Calculated properties

[DD-r²SCANH] CdHgZn2Se4 in P3m1, No. 156, under 6 GPa pressure: calculated E_g (direct) = 1.544 eV